First-principles data

| compound | symmetry | system | functional | remark | result |
|---|---|---|---|---|---|
| pristine ruthenium (0001) substrate | - | Si atom (bonded to H and 3 N) of intact adsorbed SiH(NMe2)3, coverage = 0.99/nm2 | r2SCAN ΔSCF on r2SCAN+rVV10 geometries | not checked against measurements; at best metastable, as a reacted form is lower | core-level Si 2p3/2 binding-energy shift (relative to Si bonded to H and 3 N in gaseous SiH(NMe2)3, after adding the adsorbate-free surface's work function) 1.06 eV; initial-state part of the Si 2p3/2 shift (relative to Si bonded to H and 3 N in gaseous SiH(NMe2)3, after adding the adsorbate-free surface's work function) 3.42 eV; final-state (screening) part of the Si 2p3/2 shift (relative to Si bonded to H and 3 N in gaseous SiH(NMe2)3, after adding the adsorbate-free surface's work function) -2.36 eV |
| diamond cubic Si | Fd-3m | Ti on Si's site, with the pure elements as reservoirs | rev-vdW-DF2 with HSE06 band edges | not checked against measurements | formation energy with Fermi level in mid gap 2.23 eV; most stable charge with Fermi level in mid gap 0.00 e |